tetragonal FeCoPt (No. 107) was studied in DFT (r2SCAN) (remark: metallic, and in good metals electrons carry most of the heat), where its B/G ratio equals 2.68, its compressional wave velocity equals 4.89 km/s, its S-wave velocity VS equals 2.44 km/s, its mean sound speed equals 2.74 km/s, its Debye temp. equals 347 K and its lower limit of lattice thermal conductivity equals 0.99 W/(m·K).

Within r2SCAN shifted to the HSE06 gap, tetragonal BPSe4 (No. 82) is found to have a long-wavelength limit of the optical refractive index n∞ of 2.67, an optical dielectric constant of 7.11, an optical constant n at 589 nm of 2.88, a Δn(λ → ∞) of 0.137, a birefringence Δn at 589 nm of 0.149 and an optical absorption edge at 1 μm⁻¹ (direct transitions only) of 2.77 eV.

Within r2SCAN+U, triclinic Mn8O13F3 (No. 1) is found to have a magnetization of 1.34 T and a spin polarization of the density of states at the Fermi level of 100 %.

cubic ZnGaSn (No. 216) was studied in DFT (r2SCAN), where its Zn 3d PDOS per atom integrated over occupied states equals 9.9, its centre of gravity of the occupied Zn 3d states with respect to the Fermi energy equals -7.97 eV, its Ga 4s PDOS per atom integrated over occupied states equals 1.5, its centre of gravity of the occupied Ga 4s states with respect to the Fermi energy equals -5.65 eV, its Ga 4p PDOS per atom integrated over occupied states equals 2.1 and its centre of gravity of the occupied Ga 4p states with respect to the Fermi energy equals -3.85 eV.

tetragonal V4WPt5 (No. 123) was studied in DFT (r2SCAN), where its bulk modulus K equals 222 GPa.

Within r2SCAN+U, monoclinic Ac5Mo2O12 (No. 12) is found to have an O 2p PDOS per atom integrated over occupied states of 4.7 and a centre of gravity of the occupied O 2p states with respect to the Fermi energy of -3.68 eV.

monoclinic K2Cu3P4O12F4 (No. 14) was studied in DFT (r2SCAN), where its electron effective mass along the b axis equals 2.6 mₑ.

Within r2SCAN+U, hexagonal AgCuF3 (No. 194) is found to have a principal component of the electric field gradient at the silver site of -0.36 ×10²¹ V/m², an EFG asymmetry (Ag) of 0.02, a principal component of the electric field gradient at the copper site of 21.3 ×10²¹ V/m², an EFG asymmetry (Cu) of 0.01, a magnitude of CQ(Cu) of 113 MHz and a maximum copper nuclear quadrupole resonance (NQR) frequency of 56.5 MHz.

Within DFT (r2SCAN), rhombohedral RhPt2Al4 (No. 166) is found to have an elastic tensor component C11 of 309 GPa, an elastic tensor component C12 of 118 GPa, an elastic tensor component C13 of 111 GPa, an elastic tensor component C33 of 302 GPa, an elastic tensor component C44 of 94.5 GPa and an elastic tensor component C14 of -1.2 GPa.

Within DFT (r2SCAN), monoclinic Ag2Pd3O8 (No. 12) is found to have a PDOS(EF) of silver 4d orbitals per eV per atom of Ag of 0.56, a PDOS(EF) of palladium 4d orbitals per eV per atom of Pd of 0.27 and a PDOS(EF) of oxygen 2p orbitals per eV per atom of O of 0.35.

Within r2SCAN+rVV10 shifted to the HSE06 gap, monoclinic Ag2HgGeTe3Se (No. 8) is found to have a calculated optical absorption onset relative to Eg of 0.04 eV, an optical absorption edge at 10 μm⁻¹ (direct transitions only) of 1.41 eV, a coefficient of direct absorption for 589 nm light of 27 per μm and an ideal solar conversion efficiency of a 0.5 micron thick PV cell without phonon-assisted absorption of 15.3 %.

La3MnGaSe7 (P63) was studied in r2SCAN+rVV10, where its barycentre of the filled part of the Ga 4s band referenced to the valence band edge Ev equals -7.33 eV, its Ga 4p PDOS per atom integrated over occupied states equals 1.8, its Se 4p PDOS per atom integrated over occupied states equals 4.7 and its barycentre of the filled part of the Se 4p band referenced to the valence band edge Ev equals -2.26 eV.